{"formula": "individual Co adatom on Ru(0001) at +1.5% (tensile) in-plane biaxial strain", "xc": "r2SCAN+rVV10", "minimum adatom–Ru distance at the TS of the lowest-barrier hop [Å]": 2.36, "height above the topmost atom of the clean surface at the saddle point of the lowest-barrier hop [Å]": 1.84, "Bader charge in the transition state (TS) of the easiest hop [e]": 0.21, "Hirshfeld spin moment (absolute value) of the diffusing adatom at the top of the lowest hopping barrier [μ_B]": 2.28}
{"formula": "single Ru adatom on a pseudomorphic Ru bilayer on the Cu(111) surface", "xc": "DFT-PBEsol", "remark": "probably depends on the cell's size; functionals disagree on its spin; the added element's arrangement is assumed", "minimum adatom–Ru distance at the TS of the lowest-barrier hop [Å]": 2.37, "height above the topmost atom of the clean surface at the saddle point of the lowest-barrier hop [Å]": 1.73, "Bader charge in the transition state (TS) of the easiest hop [e]": 0.00, "Hirshfeld spin moment (absolute value) of the diffusing adatom at the top of the lowest hopping barrier [μ_B]": 0.00}
{"formula": "Rh monomer on a pseudomorphic Ru monolayer supported on Rh(111)", "xc": "DFT-PBEsol", "remark": "the added element's arrangement is assumed", "minimum adatom–Ru distance at the TS of the lowest-barrier hop [Å]": 2.37, "height above the topmost atom of the clean surface at the saddle point of the lowest-barrier hop [Å]": 1.87, "Bader charge in the transition state (TS) of the easiest hop [e]": -0.12, "Hirshfeld spin moment (absolute value) of the diffusing adatom at the top of the lowest hopping barrier [μ_B]": 0.00}